Simulation summary

DFT-r2SCAN run on Sc4Mn4Si7 (I4/mmm) finished: volume per atom = 14.9 A^3/atom
DFT-r2SCAN run on BaIn (Pm-3m) finished: volume per atom = 39.4 A^3/atom
DFT-r2SCAN run on Al8Fe4Sm (I4/mmm) finished: volume per atom = 14.8 A^3/atom
r²SCAN+rVV10 run on CoSc2Th (Pnma) finished: volume per atom = 22.2 A^3/atom
HSE06+D3 run on W7MnS16 (P-6m2) finished: volume per atom = 16.9 A^3/atom
DFT-r2SCAN run on Ga2MgSiN4 (Pmn21) finished: volume per atom = 11.0 A^3/atom
DFT-r2SCAN run on LuCaF5 (C2/c) finished: volume per atom = 17.0 A^3/atom
r²SCAN+rVV10 run on CaSb2F8 (C2/m) finished: volume per atom = 15.5 A^3/atom